Computed values

Q: What does r²SCAN give for an In atom (bonded to 5 O; 3.33 Å from the defect) at interstitial H (charge -1; as H on metal; nearest metals In at 2.0 Å, In at 2.1 Å, In at 2.4 Å, In at 2.8 Å and In at 3.3 Å) in amorphous In2O3 (remark: such values missed their lab check, which had only other elements; a learned potential made the glass; usually not the lowest form at this charge)?
A: The quadrupole coupling C_Q of ¹¹⁵In is 211 MHz and the field-gradient asymmetry η is 0.60.

Task: estimate the r²SCAN result for an In atom (bonded to 6 O; 3.67 Å from the defect) at interstitial H (charge -1; as a hydroxyl; nearest metals Zn at 2.3 Å, Zn at 2.4 Å, Zn at 2.7 Å, In at 2.7 Å and In at 3.0 Å) in amorphous oxide of In and Zn in the atomic ratio 2:1 (remark: such values missed their lab check, which had only other elements; a learned potential made the glass; it may ionize in a larger cell; metals trap two of the electrons, and in HSE06 such forms are almost never as stable as charge +1).
Answer: quadrupole coupling C_Q of ¹¹⁵In -328 MHz and field-gradient asymmetry η 0.69